DFT results

crystal & space group & case & functional & remark & result \\
\hline
NaAg2BiBrCl5 & P1, #1 & - & r2SCAN+rVV10 & doubtful: it includes the strain energy of another functional's geometry & formation energy referenced to the R3 phases of NaAg2BiBr6 and NaAg2BiCl6 1.910 meV atom⁻¹ \\
Na2PdF6 & P-3m1, #164 & - & DFT-r2SCAN & - & volume 12.2 Å^3/atom \\
LaYPdCu & Amm2 & - & DFT-PBEsol & - & isotropic Poisson ratio (VRH) 0.369; polycrystalline longitudinal sound velocity 3.702 km s⁻¹; transverse elastic wave velocity in the polycrystal 1.686 km s⁻¹; Debye temperature derived from elastic moduli 199.5 K \\
XA-type Mn2FeAl & - & in the Mn2FeGa lattice & DFT-r2SCAN & - & DOS within ~0.2 eV of EF 0.698 states/eV per atom; ⟨vF⟩ 2.259 10⁵ m/s; spin polarisation near the Fermi level 10.55 %; maximum site-projected spin moment 3.306 Bohr magnetons \\